Q: What does HSE give for SnF₃ (No. 225)?
A: The magnetic moment is 0.00 μ_B/atom.